DFT results

crystal	case	method	remark	log10(k_rev/s⁻¹) at 400 °C
bare W(110)	reaction [C5H7O2]* + WF6 → F* + [C5H7O2]WF5* at a full inhibitor layer of acetylacetone (enol) (bound by Hacac → C5H7O2* + ½ H2; 2.7 per nm²), 1.48 nm² cell, gas at 10 Pa	transition-state theory on rev-vdW-DF2//r²SCAN+rVV10	not checked against measurements; with estimated vibrations	4.6